{"compound": "bare TiSi2 (001) substrate (C54 phase)", "system": "C atom (bonded to 2 H, C and Ga, and to Ti of the surface) of intact adsorbed GaEt3, surface concentration Γ = 0.64 nm⁻²", "method": "PBEsol ΔSCF on r²SCAN+rVV10 geometries", "remark": "not checked against measurements; the thin slab distorts; the surface is metastable, as it has a lower form; at best metastable, as a reacted form is lower", "core-level C 1s binding-energy shift (relative to C bonded to 2 H, C and Ga in gaseous GaEt3, after adding the adsorbate-free surface's work function) [eV]": -1.57}
{"compound": "OH/4H-SiC(0001) (1 OH on every top-layer Si)", "system": "C atom (in C5H9N2, which has no bond to the surface; bonded to 3 H and N; one of 2 alike) of reacted 1,3-dimethylimidazol-2-ylidene (turned into C5H9N2 (with H from the slab, with no bond to the surface)), surface concentration Γ = 1.02 nm⁻²", "method": "r²SCAN ΔSCF on r²SCAN+rVV10 geometries", "remark": "not checked against measurements; an idealized termination; other products may be lower", "core-level C 1s binding-energy shift (relative to C bonded to 3 H and N in gaseous IMe) [eV]": 0.56, "initial-state part of the C 1s shift (relative to C bonded to 3 H and N in gaseous IMe) [eV]": 1.65, "final-state (screening) part of the C 1s shift (relative to C bonded to 3 H and N in gaseous IMe) [eV]": -1.09}
{"compound": "Ir(111) with a quarter monolayer of O adsorbed at fcc hollows in a (2×2) pattern", "system": "C atom (bonded to O and S, and to Ir of the surface) of intact adsorbed COS, surface concentration Γ = 0.98 nm⁻²", "method": "RPBE ΔSCF on r²SCAN+rVV10 geometries", "remark": "not checked against measurements; at best metastable, as a reacted form is lower", "core-level C 1s binding-energy shift (relative to C bonded to O and S in gaseous COS, after adding the adsorbate-free surface's work function) [eV]": -4.05}
{"compound": "bare TiN(100)", "system": "C atom (bonded to 3 H and Si; one of 3 alike) of intact adsorbed SiMe3(OMe), coverage 0.86 per nm²", "method": "r²SCAN ΔSCF on r²SCAN+rVV10 geometries", "remark": "not checked against measurements; the hole is probably overscreened in this small cell", "core-level C 1s binding-energy shift (relative to C bonded to 3 H and Si in gaseous SiMe3(OMe), after adding the adsorbate-free surface's work function) [eV]": -1.37, "final-state (screening) part of the C 1s shift (relative to C bonded to 3 H and Si in gaseous SiMe3(OMe), after adding the adsorbate-free surface's work function) [eV]": -2.13}
{"compound": "diamond cubic elemental silicon", "space_group": "Fd-3m", "system": "In–C defect pair (In_{Si}–C_{i}), charge -1, atom: C with 3 Si at 1.76 to 1.78 Å, part of the defect", "method": "HSE06 ΔSCF on r²SCAN geometries", "remark": "such values missed their lab check; one k-point can split like atoms by about 0.3 eV", "core-level C 1s binding-energy shift (relative to C on Si's site at charge 0) [eV]": -3.06}
{"compound": "SiO2/4H-SiC stack with (0001) and (000-1) interfaces (model 4)", "system": "C atom (bonded to 1 C at 1.53 Å and 3 Si at 1.90 to 1.93 Å; 1.2 Å from the defect's centre; 1.3 Å into the 4H-SiC from the interface at the Si face (0001) of 4H-SiC) at a regular C-C bond with added H (charge 0; spin moment 1 μB; 1.0 Å into the 4H-SiC from the interface at the Si face (0001) of 4H-SiC) in a stack", "method": "r²SCAN ΔSCF on HSE06 geometries", "remark": "atoms' shifts narrowly missed their lab check; one small model of the interface; the mean of any spin-split line; the passivant doesn't stay bonded at the defect; the named bond stays whole, and another breaks", "core-level C 1s binding-energy shift (relative to the same atom without the defect) [eV]": 0.10}
{"compound": "SiO2(101) (α-cristobalite, single SiOH: 4.9 nm⁻²)", "system": "C atom (in C8H20MoN3; bonded to 3 H and C; one of 6 alike) of the adsorbed product of the step O-Mo(NtBu)2(NMe2)* + NH3 → O-Mo(NtBu)2(NH2)* + HNMe2 (earlier: Mo(NtBu)2(NMe2)2 binds at O-H and loses NMe2 as HNMe2), surface concentration Γ = 0.61 nm⁻²", "method": "HSE06 ΔSCF on r²SCAN+rVV10 geometries", "remark": "not checked against measurements; the product may have lower forms", "core-level C 1s binding-energy shift (relative to C bonded to 3 H and C in gaseous Mo(NtBu)2(NMe2)2) [eV]": 0.31}
{"compound": "clean InP(110)", "system": "C atom (bonded to 2 H, C and S) of intact adsorbed EtSH, surface concentration Γ = 0.68 nm⁻²", "method": "PBEsol ΔSCF on r²SCAN+rVV10 geometries", "remark": "not checked against measurements", "core-level C 1s binding-energy shift (relative to C bonded to 2 H, C and S in gaseous EtSH) [eV]": -0.88}